First-principles data

[r²SCAN] CeSi₂ (I4₁/amd, No. 141): N(E) within ~0.2 eV of EF = 1.488 states/eV per atom
[GGA-PBEsol] Ir₂Ga₉ (Pc, No. 7): N(E) within ~0.4 eV of EF = 0.227 states/eV per atom